Computed values

Pm-3m VRh3(110) on Fm-3m CeO2(110)
functional: r2SCAN+rVV10
closest atomic contact across the interface: 1.76 Å
interfacial dipole shift: 1.03 eV

InAs1−xSbx (x = 0.125)–AlSb heterointerface, strained to In0.75Al0.25As (001)
functional: HSE06 + spin-orbit coupling
conduction-band edge of the second layer above that of the first layer: 1.20 eV
valence-band edge of the first layer above that of the second layer: -0.0987 eV
calculated energy gap of the first layer: 0.139 eV
calculated energy gap of the second layer: 1.24 eV